{"formula": "InGaAl3P5", "sg": "R3m", "case": "+2.4% biaxial strain in the (0001) plane", "xc": "DFT (r2SCAN)", "a [Å]": 4.018, "unit cell dimension c [Å]": 47.66, "crystallographic density D_x [g/cm³]": 3.143, "average distance from each atom to its closest neighbor [Å]": 2.388, "minimum distance from P to its nearest neighbors [Å]": 2.352, "longest P–X distance (X = first-shell neighbor) [Å]": 2.552}
{"formula": "Lu₂Br₅", "sg": "P2₁/m", "case": "[010] axis strained uniaxially by +3%", "xc": "r²SCAN+D3(BJ)", "a [Å]": 7.861, "unit-cell edge length b [Å]": 3.920, "unit cell dimension c [Å]": 12.88, "crystallographic density D_x [g/cm³]": 6.270, "average distance from each atom to its closest neighbor [Å]": 2.822, "minimum distance from Lu to its nearest neighbors [Å]": 2.771}